{"compound": "4H-SiC substrate with its polar faces covered by nitrided SiO2", "system": "Si atom (bonded to 1 F at 1.60 Å and 3 C at 1.88 Å; bonded to the added F; 0.8 Å into the 4H-SiC from the interface at the Si face (0001) of 4H-SiC) at a Si dangling bond (backed by three C) with added F (charge 0; at the interface at the Si face (0001) of 4H-SiC) in a stack", "method": "HSE06 ΔSCF", "remark": "atoms' shifts narrowly missed their lab check; one small model of the interface; the frozen core made Si's shifts 12% too large in test molecules", "core-level Si 2p binding-energy shift (relative to the mean line inside the 4H-SiC without the defect) [eV]": 0.87}
{"compound": "SiO2/Si(001) (model 3)", "system": "Si atom (bonded to 1 H at 1.48 Å and 3 Si at 2.34 to 2.35 Å; bonded to the added H; 5.0 Å into the Si from the interface) at a Si vacancy with added 4 H (charge 0; 3.4 Å into the Si from the interface) in a stack", "method": "r2SCAN ΔSCF on HSE06 geometries", "remark": "atoms' shifts narrowly missed their lab check; one small model of the interface; the frozen core made Si's shifts 12% too large in test molecules", "core-level Si 2p binding-energy shift (relative to the same atom without the defect) [eV]": -0.10}
{"compound": "4H-SiC", "system": "complex of an interstitial F atom and a Si-on-C antisite defect (F_i–Si_C), 4H polytype, charge +3, on the C site with 4 Si at 1.89 Å, atom: Si with 1 F at 1.72 Å, 1 C at 1.97 Å and 3 Si at 2.17 to 2.56 Å, part of the defect", "method": "HSE06 ΔSCF on r2SCAN geometries", "remark": "such values missed their lab check; the frozen core may make Si's shifts 10 to 20% too large", "core-level Si 2p binding-energy shift (relative to the mean over Si's sites in the perfect crystal) [eV]": 1.59}
{"compound": "Si4O5N2/Si(001)", "system": "Si atom (bonded to 2 O at 1.62 to 1.67 Å and 1 N at 1.75 Å; 1.4 Å from the defect's centre; 3.4 Å into the amorphous Si4O5N2 from the interface) at an O vacancy (charge 0; 4.7 Å into the amorphous Si4O5N2 from the interface) in a stack", "method": "HSE06 ΔSCF", "remark": "atoms' shifts narrowly missed their lab check; one small model of the interface; the frozen core made Si's shifts 12% too large in test molecules", "core-level Si 2p binding-energy shift (relative to the same atom without the defect) [eV]": -0.80}
{"compound": "heteroepitaxial Si0.5Ge0.5 on Si(001) constrained to the substrate's in-plane lattice constant", "system": "Si atom (bonded to 2 Si at 2.34 to 2.35 Å and 2 Ge at 2.38 to 2.44 Å; 3.9 Å from the defect's centre; 4.9 Å into the Si0.5Ge0.5 from the interface) at a Si vacancy (charge -2; 7.7 Å into the Si0.5Ge0.5 from the interface) in a stack", "method": "r2SCAN ΔSCF on HSE06 geometries", "remark": "atoms' shifts narrowly missed their lab check; one small model of the interface; not converged with the cell's size; the frozen core made Si's shifts 12% too large in test molecules", "core-level Si 2p binding-energy shift (relative to the same atom without the defect) [eV]": -0.72}
{"compound": "HfO2/SiO2 on Si(001)", "system": "Si atom (bonded to 1 H at 1.57 Å and 3 Si at 2.35 to 2.39 Å; bonded to the added H; 1.9 Å into the Si from the Si/SiO2 interface at the channel's upper face) at interstitial H (charge +1; 0.9 Å into the Si from the Si/SiO2 interface at the channel's upper face) in a stack", "method": "HSE06 ΔSCF", "remark": "atoms' shifts narrowly missed their lab check; one small model of the interface; the frozen core made Si's shifts 12% too large in test molecules", "core-level Si 2p binding-energy shift (relative to the mean line inside the Si without the defect) [eV]": 1.17}
{"compound": "HfO2 on Si(001)", "system": "Si atom (bonded to 4 Si at 2.34 to 2.62 Å; 0.6 Å from the defect's centre; 4.2 Å into the Si from the interface) at a Si vacancy (charge 0; 4.6 Å into the Si from the interface) in a stack", "method": "r2SCAN ΔSCF on HSE06 geometries", "remark": "atoms' shifts narrowly missed their lab check; one small model of the interface; atoms move off their sites; the defect has rebonded away from its first site; the frozen core made Si's shifts 12% too large in test molecules", "core-level Si 2p binding-energy shift (relative to the same atom without the defect) [eV]": 0.51}
{"compound": "SiO2/Si3N4", "system": "Si atom (bonded to 4 N at 1.66 to 1.74 Å; 3.1 Å from the defect's centre; 6.8 Å into the amorphous Si3N4 from the other interface) at an N vacancy (charge -3; 4.6 Å into the amorphous Si3N4 from the interface) in a stack", "method": "r2SCAN ΔSCF on HSE06 geometries", "remark": "atoms' shifts narrowly missed their lab check; one small model of the interface; atoms move off their sites; the frozen core made Si's shifts 12% too large in test molecules", "core-level Si 2p binding-energy shift (relative to the mean line inside the amorphous Si3N4 without the defect) [eV]": -2.44}